First-principles data

BaYAgS3 (C2/m) was studied in r²SCAN+rVV10, where its mean Bader basin volume (Ag) equals 21.1 Å³, its mean Bader basin volume (Ba) equals 25.6 Å³, its mean Bader basin volume (Y) equals 14.5 Å³ and its mean Bader basin volume (S) equals 28.4 Å³.
Within r2SCAN, InMnS₃Sc (Pnma) is found to have a Neel temperature of 99 K, a mean field temperature of 290 K, a Curie Weiss temperature of -361 K and a magnon bandwidth of 33 meV.
Within r2SCAN, Eu₄H₁₄Mg₃ (P6̄2m) is found to have an electrons per atom (filled shells, Eu 5d) of 1.5, a band centre from the valence band top (filled shells, Eu 5d) of -4.29 eV, an electrons per atom (filled shells, Eu 4f) of 6.9, a band centre from the valence band top (filled shells, Eu 4f) of -0.16 eV, an electrons per atom (filled shells, H 1s) of 1.3 and a band centre from the valence band top (filled shells, H 1s) of -4.55 eV.
CaGePtSi (Cmcm) was studied in r2SCAN, where its unscreened plasma energy of free electrons equals 5.00 eV, its least unscreened plasma energy over polarisations equals 3.40 eV, its lowest plasmon equals 16.63 eV, its plasmonic quality −ε1/ε2 at 633 nm equals 0.13, its sunlight absorbed by an opaque piece equals 44 % and its daylight through a 10 nm film equals 42 %.
CsLiPuS₃ (P2₁/m) was studied in r²SCAN+rVV10, where its electron density of states mass equals 11 m_e, its effective density of conduction states at 300 K equals 9.2e+20 per cm³, its distance to the next conduction band of its spin equals 0.00 eV, its distance to the conduction bottom of the other spin equals 1.25 eV, its hole mass equals 1.2 m_e and its hole density of states mass equals 2.7 m_e.
AgAs (P2₁2₁2₁) was studied in r2SCAN, where its formation energy equals 0.09 eV/atom.
Within r2SCAN, CrGe₃La (P6₃/mmc) is found to have an elastic constant (C11) of 186 GPa, an elastic constant (C12) of 55.5 GPa, an elastic constant (C13) of 28.7 GPa, an elastic constant (C33) of 122 GPa and an elastic constant (C44) of 46.9 GPa.
Within r2SCAN, BLaPd₃Pt (P6/mmm) is found to have a states at the Fermi level of 0.28 per eV per atom.
Within r2SCAN, CLa₈N₃O₄ (R3̄m) is found to have a resistivity times mean free path along worst axis of 18.0 ×10⁻¹⁶ Ω m².
CuNiO₇P₂ (P1̄) was studied in HSE06, where its sizes of the largest moments within atomic spheres (Ni) equals 1.75 μB and its sizes of the largest moments within atomic spheres (Cu) equals 0.79 μB.
Within r²SCAN+U shifted to the HSE06 gap, BrCs₂F₆W (C2/m) is found to have a refractive index at long wavelengths of 1.61, an electronic permittivity of 2.61, a refractive index at 589 nm of 1.68, a birefringence at long wavelengths of 0.029, a birefringence at 589 nm of 0.043 and an onset of direct absorption at 1 per μm of 2.26 eV.
Experiment gives EuS (Fm-3m) a density of 5.75 g/cm³ (cubic, theoretical density) and a bulk modulus of 61 GPa (298 K). rock salt europium monosulfide was studied in r²SCAN+rVV10, where its shear modulus equals 42.7 GPa, its Young's modulus equals 103 GPa, its Poisson ratio equals 0.20, its density equals 6.15 g/cm³, its hydrostatic bulk modulus equals 57.3 GPa and its universal anisotropy index equals 0.98.
Within r2SCAN, Ca2Mg5Pt3 (Cmc21) is found to have a plasma frequency of 3.63 eV, a rms Fermi velocity of 4.92 ×10⁵ m/s, a resistivity times mean free path of 19.9 ×10⁻¹⁶ Ω m², a lowest plasma frequency of 3.32 eV, a highest plasma frequency of 3.94 eV and a resistivity times mean free path along best axis of 17.2 ×10⁻¹⁶ Ω m².
Au₄CuScZn₂ (R3̄m) was studied in r2SCAN, where its permittivity at 633 nm (ε1) equals -11 and its permittivity at 633 nm (ε2) equals 15.
C18H12FeN5O3 (P21) was studied in r²SCAN+rVV10, where its field gradient Vzz (Fe) equals 9.35 ×10²¹ V/m² and its field gradient's asymmetry (Fe) equals 0.16.
Within r2SCAN, AlHf₄S₈ (F4̄3m) is found to have a formation energy of -1.64 eV/atom.